Simulation summary

transition-state theory on rev-vdW-DF2//r2SCAN+rVV10 run on clean C54-TiSi2(001), RuO4 adsorbed, A = 1.57 nm², P = 10 Pa (remark: not checked against measurements; includes a rearrangement of the surface; the adsorbed molecule has a nearly broken bond; the slab has a lower form) finished: log10 of the equilibrium fractional coverage by the intact molecule, ignoring reactions (250 °C) = 0.0
transition-state theory on rev-vdW-DF2//r2SCAN+rVV10 run on pristine TiN(100), bis(ethylcyclopentadienyl)ruthenium adsorbed on a full inhibitor layer of hexafluoroacetylacetone (enol) (bound by Hhfac → C5HO2F6* + ½ H2; 2.8 per nm²), less one molecule per cell,, A = 1.78 nm², P = 10 Pa (remark: not checked against measurements; its electronic state is in doubt; with estimated vibrations) finished: log10 of the equilibrium fractional coverage by the intact molecule, ignoring reactions (250 °C) = -10.3
transition-state theory on optB88-vdW//r2SCAN+rVV10 run on OH-terminated monoclinic HfO2(-111) (2.3 terminal and 2.3 bridging OH nm⁻²), aniline adsorbed, A = 1.31 nm², P = 10 Pa (remark: not checked against measurements) finished: log10 of the equilibrium fractional coverage by the intact molecule, ignoring reactions (250 °C) = 0.0
transition-state theory on HSE06-D3(BJ)//r2SCAN+rVV10 run on model SiOCH surface (methylated a-SiO2, 2.8 Si-CH3 and 1.4 OH per nm²) bearing O-MoO2Br* formed from O-H* and MoO2Br2 with release of HBr, H2 adsorbed, A = 1.45 nm², P = 10 Pa (remark: not checked against measurements; one patch of a glass that a learned potential made; the slab may have a lower form) finished: log10 of the equilibrium fractional coverage by the intact molecule, ignoring reactions (250 °C) = -7.2
transition-state theory on optB88-vdW//r2SCAN+rVV10 run on Cu(111) (clean surface), bis(ethylcyclopentadienyl)ruthenium adsorbed on a full inhibitor layer of benzenethiol (bound by PhSH → C6H5S* + ½ H2; 5.4 per nm²), A = 1.48 nm², P = 10 Pa (remark: not checked against measurements; with estimated vibrations) finished: log10 of the equilibrium fractional coverage by the intact molecule, ignoring reactions (250 °C) = -7.3
transition-state theory on HSE06-D3(BJ)//r2SCAN+rVV10 run on hydroxylated (-111) surface of monoclinic ZrO2, with 4.5 bridging OH groups per nm², tricarbonyl(trimethylenemethane)ruthenium adsorbed on a full inhibitor layer of butanethiol (bound by BuSH + OH* → C4H9S* + H2O; 3.0 per nm²), less one molecule per cell,, A = 1.33 nm², P = 10 Pa (remark: not checked against measurements; with estimated vibrations) finished: log10 of the equilibrium fractional coverage by the intact molecule, ignoring reactions (250 °C) = -4.2
transition-state theory on optB88-vdW//r2SCAN+rVV10 run on W(110) (clean surface), MoCl5 adsorbed on a full inhibitor layer of acetylacetone (enol) (bound by Hacac → C5H7O2* + ½ H2; 2.7 per nm²), less one molecule per cell,, A = 1.48 nm², P = 10 Pa (remark: not checked against measurements; with estimated vibrations) finished: log10 of the equilibrium fractional coverage by the intact molecule, ignoring reactions (400 °C) = 0.0
transition-state theory on rev-vdW-DF2//r2SCAN+rVV10 run on amorphous Al2O3 with 7.2 OH/nm², bis(cyclopentadienyl)dihydridomolybdenum adsorbed on a full inhibitor layer of aniline (bound by aniline + OH* → C6H6N* + H2O; 4.5 per nm²), less one molecule per cell,, A = 1.11 nm², P = 10 Pa (remark: not checked against measurements; one patch of a glass that a learned potential made; the slab has a lower form; with estimated vibrations) finished: log10 of the equilibrium fractional coverage by the intact molecule, ignoring reactions (250 °C) = -8.4
transition-state theory on optB88-vdW//r2SCAN+rVV10 run on (0001) face of ruthenium with atomic oxygen adsorbed in one of every four hcp hollows (2×2 periodicity), HfCl4 adsorbed, A = 1.01 nm², P = 10 Pa (remark: not checked against measurements) finished: log10 of the equilibrium fractional coverage by the intact molecule, ignoring reactions (250 °C) = 0.0
transition-state theory on optB88-vdW//r2SCAN+rVV10 run on amorphous Si3N4 with 4.3×10¹⁴ cm⁻² NH2 and 4.3×10¹⁴ cm⁻² NH, Mo(CO)6 adsorbed on a full inhibitor layer of pivalic acid (bound by tBuCOOH + NH2* → C5H9O2* + NH3; 3.4 per nm²), A = 1.16 nm², P = 10 Pa (remark: not checked against measurements; one patch of a glass that a learned potential made; the slab has a lower form; with estimated vibrations) finished: log10 of the equilibrium fractional coverage by the intact molecule, ignoring reactions (250 °C) = -8.6
transition-state theory on r2SCAN+rVV10 run on amorphous Ta2O5 with 4.7 OH/nm², H2O adsorbed on a full inhibitor layer of butylphosphonic acid (bound by BuPO3H2 + OH* → PC4H10O3* + H2O; 4.7 per nm²), A = 1.27 nm², P = 10 Pa (remark: this method missed its lab check on layers' densities and losses; one patch of a glass that a learned potential made; the reference surface relaxed to a lower form; the slab has a lower form) finished: log10 of the equilibrium fractional coverage by the intact molecule, ignoring reactions (250 °C) = -6.0
transition-state theory on r2SCAN+rVV10 run on Si(100)-(2×1):Cl with one Cl per dimer atom, BCl3 adsorbed, A = 1.18 nm², P = 10 Pa (remark: not checked against measurements) finished: log10 of the equilibrium fractional coverage by the intact molecule, ignoring reactions (250 °C) = -9.6
transition-state theory on r2SCAN+rVV10 run on Cu2O(100) slab with 5.6 bridge-bonded OH per nm² (native Cu oxide model), HfCl4 adsorbed on a full inhibitor layer of bis(dimethylamino)dimethylsilane (bound by SiMe2(NMe2)2 + H* → SiC4H12N* + C2H7N; 1.4 per nm²), less one molecule per cell,, A = 1.43 nm², P = 10 Pa (remark: not checked against measurements; with estimated vibrations) finished: log10 of the equilibrium fractional coverage by the intact molecule, ignoring reactions (250 °C) = 0.0
transition-state theory on HSE06-D3(BJ)//r2SCAN+rVV10 run on AlN(0001) with 3/4 ML NH2 and 1/4 ML NH3 on the top-layer Al atoms, tetrakis(tert-butoxo)hafnium adsorbed, A = 1.00 nm², P = 10 Pa (remark: not checked against measurements; crowded by its periodic images; the polar slab has an unscreened field) finished: log10 of the equilibrium fractional coverage by the intact molecule, ignoring reactions (250 °C) = -5.0
transition-state theory on rev-vdW-DF2//r2SCAN+rVV10 run on bare Mo(110), Mo(CO)6 adsorbed on a full inhibitor layer of butylamine (bound by BuNH2 → C4H10N* + ½ H2; 5.9 per nm²), 1.54 nm² cell, gas at 10 Pa (remark: not checked against measurements; with estimated vibrations) finished: log10 of the equilibrium fractional coverage by the intact molecule, ignoring reactions (250 °C) = -10.4
transition-state theory on rev-vdW-DF2//r2SCAN+rVV10 run on bare NiSi(010), in the setting Pnma, whose b is the shortest axis, HfCl4 adsorbed on a full inhibitor layer of aniline (bound by aniline → C6H6N* + H*; 2.7 per nm²), 1.13 nm² cell, gas at 10 Pa (remark: not checked against measurements; the slab has a lower form; with estimated vibrations) finished: log10 of the equilibrium fractional coverage by the intact molecule, ignoring reactions (250 °C) = -5.0